Calculated properties

1. cyclo[CH2CH2CH2CHCH] adsorbed on Mo/Si-terminated tetragonal MoSi2(110): optB88-vdW//rev-vdW-DF2 (remark: the same calculation in rev-vdW-DF2 missed its lab check) binding energy to the surface (negative if bound) -1.13 eV, energy of formation from CH₄(g) and H₂(g) 3.67 eV
2. an extra Ru atom in amorphous Nb2O5, charge +3, mean over cells: r2SCAN (remark: a learned potential made the glass) Q_Bader(Ru) at the saddle point of the migration path 1.46 e, total magnetic moment at the transition state of migration 1 μ_B, minimum Ru–neighbour separation at the saddle point of the migration path 1.91 Å, strain energy of the glass at the transition state of migration 4.19 eV
3. amorphous indium gallium zinc oxide (In:Ga:Zn = 3:2:1 in atomic ratio) with interstitial hydrogen: HISS (remark: a learned potential made the glass; the activation energy is too high, to judge by measurements) σEm,LR over samples, from the deepest site, q = +1 0.19 eV
4. amorphous SiO2, reaction Si-O + HBr → Si-Br + H-O of one molecule with one Si-O bond, at one 1.6 Å bond picked as typical, with the attacked Si bonded to 4 O, and the leaving O to 2 Si at an angle of 165° to the bond: r2SCAN+rVV10 (remark: not checked against measurements; a learned potential made the glass) encounter complex energy relative to the infinitely separated molecule and glass -0.45 eV
5. P42/nmc HfO₂ with 50 cation% Zr layered plane by plane into adjacent cation planes normal to the polar phase's c-axis, fully relaxed Hf₁₆Zr₁₆O₆₄ supercell: PBEsol (remark: not checked against measurements) average high-frequency dielectric constant ε∞ 5.38
6. atomic fluorine overlayer on the silicon-terminated (210) face of TiSi (unit cell with b < c < a), lateral cell area: 0.97 nm²: RPBE//rev-vdW-DF2 (remark: not checked against measurements; the surface itself rearranges) average formation energy per adsorbate with respect to F₂ gas, 16.4 adsorbates/nm² -3.38 eV
7. clean NiAl(110), surface Ni atom (bonded to 5 Al and 4 Ni, and to Cl of the adsorbate; 0.2 Å below the adsorbate-free surface's top heavy atom; one of 2 alike) beside reacted ClF3 (split into Cl (on Al and Ni) and 3 × F (on Al)), areal coverage of 1.08 per square nanometer: r2SCAN ΔSCF on r2SCAN+rVV10 geometries (remark: its lab check passed, but had no case like this; other products may be lower) Ni 2p3/2 core-level binding energy (CLBE, Fermi-level reference, aligned to one measured peak) 852.30 eV, Ni 2p3/2 BE shift from the substrate signal -0.57 eV, initial-state contribution to the Ni 2p3/2 core-level shift relative to the substrate peak -0.52 eV, final-state contribution to the Ni 2p3/2 core-level shift relative to the substrate peak -0.05 eV
8. gas-phase reaction Mo(NEt2)4 → Mo(NHEt)(NEt2)3 + C2H4: ωB97M(2)//PBE0-D3(BJ) (remark: not checked against measurements) ΔH^‡(298 K), single step 276.1 kJ/mol
9. amorphous indium zinc oxide with an atomic In:Zn ratio of 2:1, Zn atom (bonded to 4 O at 1.91 to 2.03 Å), sample 1, generated by quenching, no defect introduced: LAK on r2SCAN geometries (remark: such values missed their lab check; a learned potential made the glass) ⁶⁷Zn NMR quadrupolar coupling parameter C_Q -21.7 MHz
10. Si-Si scission by HF₂⁻(aq) (Si model cluster: Si(SiH₃)(OH)F-SiH₃), plus 3 explicit H2O, etchant conc. 1 M, proceeding associatively on a path other than the lowest found: ωB97M-V/SMD//B3LYP-D4 (remark: this method missed its lab check) Gibbs free energy barrier at 25 °C (largest rise from the reactants or any preceding minimum) 53.8 kJ/mol
11. clean Si(001)-2×1, band of the Ge-Si stretch of SiH3 bonded to Ge (mixed with the motion of the slab's own bonds; one mode per cell) at the reacting site after the step SiH4(g) → SiH3* + H* (at neighbouring atoms of two dimers in one row (bare Si and bare Ge)), 2.4 nm² cell: PBEsol (remark: the product may have lower forms) vibrational frequency in the harmonic approximation 342 cm-1
12. gas-phase dissociation SnMe3(SiMe3) → SnMe2(SiMe3) + CH3: r2SCAN-D4//ωB97X-D3(BJ) (remark: not checked against measurements) energy required to break the bond at T = 0 K 2.59 eV
13. amorphous indium zinc oxide with an atomic In:Zn ratio of 1:3, Zn atom (bonded to 4 O; 2.59 Å from the defect) at an O vacancy holding one H (charge -1; as H on metal; the missing O was bonded to 1 In and 3 Zn; nearest metals In at 1.4 Å, Zn at 1.8 Å, Zn at 2.1 Å, Zn at 2.7 Å and Zn at 3.3 Å): LAK on r2SCAN geometries (remark: such values missed their lab check; a learned potential made the glass; it may ionize in a larger cell; metals trap two of the electrons, and in HSE06 such forms are almost never as stable as charge +1; the sign means little, as η is near 1) ⁶⁷Zn NMR quadrupolar coupling parameter C_Q 23.4 MHz
14. gas-phase ion-pair formation e⁻ + SiPh(OMe) → Si(OMe)⁺ + Ph⁻ + e⁻: ωB97M-V//ωB97X-D3(BJ) (remark: not checked against measurements) thermochemical reaction threshold ΔE(0 K) 8.65 eV
15. monoclinic P21/c HfO₂ with 6.25% cation-site Ni doping and 3.12% of O sites vacant for charge compensation, no applied stress, one SQS realization with cell contents Hf₃₀Ni₂O₆₂: r2SCAN (remark: not checked against measurements) shortest axis of the pseudocubic unit cell 5.119 Å, intermediate edge length of the pseudocubic cell 5.160 Å, longest pseudocubic lattice parameter 5.296 Å
16. bare Ru(0001), ordered monolayer of the phosphonic acid C11H26NO3P (R-PO(OH)2 → RPO3H* + ½ H2, R = 11-aminoundecyl): r2SCAN+rVV10 on rev-vdW-DF2 geometries (remark: this kind of calculation missed its lab check) surface coverage that minimizes the energy per molecule (out of 3.17, 3.97 and 4.54) 4.54 molecules/nm²